scandium cadmium indium oxide ScCdInO4 (R3m, #160)
functional: SevenNet-l3i5+D3(BJ) (machine-learned potential)
bulk modulus: 138 GPa

ordered Al0.5In0.5BO3 (R-3, #148)
functional: MACE-MPA-0 (machine-learned potential)
bulk modulus: 182 GPa

ordered Cs0.75Rb0.25GaS2 (C2, #5)
functional: PET-OMat-S (machine-learned potential)
bulk modulus: 13 GPa

hafnium cobalt ruthenium boride Hf3CoRu2B3 (Amm2, #38)
functional: SevenNet-0 (machine-learned potential)
bulk modulus: 219 GPa

ordered Ta0.5Nb0.5Ru (P4/mmm, #123)
functional: MACE-MPA-0 (machine-learned potential)
bulk modulus: 202 GPa

In4Se3S (Pm-3m)
functional: PET-MAD-S 1.6 (machine-learned potential)
bulk modulus: 54 GPa

B4N3P (Cm, #8)
functional: PET-OMat-S (machine-learned potential)
bulk modulus: 274 GPa

AuCu2AsSe3S (Cm)
functional: PET-OMat-S (machine-learned potential)
bulk modulus: 60 GPa

Cd6Se5S (P31m, #157)
functional: Stillinger-Weber (force field)
bulk modulus: 55 GPa

Mg2Zn3CdSSe5 (P3m1, #156)
functional: PET-OMAD-S (machine-learned potential)
bulk modulus: 54 GPa

intermetallic Ta3Fe (Fm-3m, #225)
functional: EAM (force field)
bulk modulus: 173 GPa

ordered AlP0.25Sb0.75 (Amm2, #38)
functional: PET-OMAD-S (machine-learned potential)
bulk modulus: 57 GPa

ordered ZnS0.2Se0.6Te0.2 (Imm2, #44)
functional: SevenNet-l3i5 (machine-learned potential)
bulk modulus: 57 GPa

ordered Si0.75Ge0.25C (P-43m, #215)
functional: MACE-MPA-0+D3(BJ) (machine-learned potential)
bulk modulus: 211 GPa

BiSb3SeTe5 (Cm, #8)
functional: PET-MAD-S 1.6+D3(BJ) (machine-learned potential)
bulk modulus: 28 GPa

zirconium tungsten carbide ZrWC (P3m1, #156)
functional: PET-MAD-S 1.6 (machine-learned potential)
bulk modulus: 209 GPa

Nb4CNS2 (P-3m1, #164)
functional: DFT-PBE
bulk modulus: 192 GPa

hafnium zirconium nitride HfZr2N3 (P-3m1, #164)
functional: PET-OMAD-S (machine-learned potential)
bulk modulus: 251 GPa

Al4In2As5P (Cm, #8)
functional: PET-OMat-S (machine-learned potential)
bulk modulus: 63 GPa

ordered W1.5Mo0.5CrN3 (R3, #146)
functional: PET-OMat-S (machine-learned potential)
bulk modulus: 350 GPa

Ga6P3Sb2As (Pm, #6)
functional: MACE-MPA-0 (machine-learned potential)
bulk modulus: 62 GPa

SnSi5C6 (P3m1, #156)
functional: GFN1-xTB (tight binding)
bulk modulus: 200 GPa

In2H2ClF3 (Fmmm, #69)
functional: PET-MAD-S 1.6 (machine-learned potential)
bulk modulus: 66 GPa

titanium tantalum molybdenum silicide TiTa2MoSi8 (Pmm2, #25)
functional: PET-MAD-S 1.6 (machine-learned potential)
bulk modulus: 151 GPa

scandium aluminum bismuth oxide ScAl2BiO6 (R3, #146)
functional: MACE-MPA-0 (machine-learned potential)
bulk modulus: 148 GPa

ordered Ga0.8Al0.2P0.6As0.4 (Imm2, #44)
functional: GFN1-xTB (tight binding)
bulk modulus: 65 GPa

indium gallium antimonide InGa2Sb3 (Imm2, #44)
functional: DFT-PBE
bulk modulus: 42 GPa

hafnium tantalum carbide HfTa2C3 (Immm, #71)
functional: PET-MAD-S 1.6 (machine-learned potential)
bulk modulus: 246 GPa

ScNi2Al3 (P-3m1)
functional: DFT-PBEsol
bulk modulus: 121 GPa

L12 Pd3Au (Pm-3m)
functional: DFT-PBEsol
bulk modulus: 198 GPa

intermetallic CoPd2Ni3 (Amm2, #38)
functional: EAM (force field)
bulk modulus: 157 GPa

Li2TaSbO6 (R-3, #148)
functional: DFT-PBE
bulk modulus: 150 GPa